| crystal | case | functional | remark | core-level Si 2p binding energy (from the valence band maximum of Si0.75Ge0.25, calibrated to one measured line) [eV] |
|---|---|---|---|---|
| SiO2/Si0.75Ge0.25(110) system with the in-plane lattice parameter fixed to that of Si | mean line of the regular Si atoms inside the amorphous SiO2 in a stack | r²SCAN ΔSCF on HSE06 geometries | one small model of the interface; includes this model's interface dipole | 103.55 |